compound  symmetry  theory  result
C9H6EuN3O7  P-1  r2SCAN+rVV10  elastic constant (C24) -18.6 GPa; elastic constant (C25) 1.1 GPa; elastic constant (C26) -8.5 GPa; elastic constant (C34) -11.0 GPa; elastic constant (C35) 12.5 GPa; elastic constant (C36) -0.3 GPa
Cs5 O6 Pu1  C2/m  DFT (r2SCAN)  elastic constant (C46) -3.1 GPa
Rh1 Y1 Zn4  F-43m  DFT (r2SCAN)  elastic constant (C11) 210 GPa; elastic constant (C12) 74.7 GPa; elastic constant (C44) 61.6 GPa
La1 Sn1 V1  P4/nmm  DFT (r2SCAN)  elastic constant (C11) 109 GPa; elastic constant (C12) 32.5 GPa; elastic constant (C13) 40.8 GPa; elastic constant (C33) 94.8 GPa; elastic constant (C44) 22.7 GPa; elastic constant (C66) 52.0 GPa